{"formula": "ordered LaAu₂Sn₀.₅Ge₁.₅", "sg": "P4̄m2", "xc": "r2SCAN", "4p orbital population per Ge atom (occupied states)": 3.0, "centre of gravity of the occupied Ge 4p states with respect to the Fermi energy [eV]": -3.45}
{"formula": "Rh₄Cu₃LaO₁₂", "sg": "Im3̄", "xc": "r²SCAN+U", "5d orbital population per La atom (occupied states)": 1.1, "centre of gravity of the occupied La 5d states with respect to the Fermi energy [eV]": -4.26, "4f orbital population per La atom (occupied states)": 0.2, "centre of gravity of the occupied La 4f states with respect to the Fermi energy [eV]": -2.90, "3d orbital population per Cu atom (occupied states)": 9.2, "centre of gravity of the occupied Cu 3d states with respect to the Fermi energy [eV]": -3.80}